{"compound": "hafnium dioxide", "space_group": "Pca2₁", "system": "nearest-neighbor La_Hf–Sc_Hf pair", "method": "DFT-r2SCAN", "remark": "the host may rearrange around La_Hf–Sc_Hf(+1); the host may rearrange around La_Hf(+1)", "pairing energy ((La_Hf–Sc_Hf)• formed from La_Hf• + Sc_Hf×, isolated defects minus complex) [eV]": 0.60}